Calculated properties

At the r2SCAN+U+rVV10 level, CoO8Re2 (P-3m1, no. 164) shows an E_f of -1.71 eV/atom. According to DFT (r2SCAN), ZnZr2 (I4/mmm, no. 139) has a mean Zr on-site force constant of 118 N/m and a mean Zn on-site force constant of 71 N/m. At the PBEsol + SOC level, HfI3 (hafnium triiodide) (P63/mcm, no. 193) shows an energy below which phonons contribute half of the electrical resistivity at 77 K of 6.8 meV. According to DFT (r2SCAN), CaIrO6Pt (P-31c, no. 163) has a Ca phonon band center of 197 cm⁻¹, a Pt phonon band center of 192 cm⁻¹, an Ir phonon band center of 198 cm⁻¹ and an O phonon band center of 467 cm⁻¹. According to r2SCAN+rVV10 and r2SCAN, CdSe (cadmium selenide) (P63mc, no. 186) has an effective e33 along the optimum direction of 0.29 C/m2, a longitudinal piezoelectric d constant maximised over direction of 6.8 pC/N, a max. piezo charge constant d (shear mode) of 11.2 pC/N, a hydrostatic d coefficient magnitude of 0.2 pC/N, a largest longitudinal piezoelectric voltage constant of 75.5 mV m/N and a largest electromechanical coupling k_t² of 1.1 %. At the DFT (r2SCAN) level, Cs2RbBiF6 (Fm-3m) (remark: has imaginary modes) shows a high-frequency dielectric constant ε∞ of 2.26, an optical refractive index of 1.50, a refractive index anisotropy (Δn) of 0.000, a below-bandgap Fresnel reflectance of 0.041, an electronic part of the polarisability (αel) of 16.7 Å³ per formula unit and a largest ωLO among the polar modes of 396 cm⁻¹. At the r2SCAN and r2SCAN+rVV10 level, AgScSe4Zr (Imma, no. 74) shows a high-frequency dielectric constant ε∞ of 9.88, an ε_ion of 16.7, an optical refractive index of 3.14, a refractive index anisotropy (Δn) of 0.115, a below-bandgap Fresnel reflectance of 0.268 and an electronic part of the polarisability (αel) of 31.1 Å³ per formula unit. According to DFT (r2SCAN), davidlloydite (Zn3(AsO4)2·4H2O) (remark: without LO-TO splitting) has a maximum zone-center phonon frequency (no LO-TO splitting) of 3505 cm⁻¹.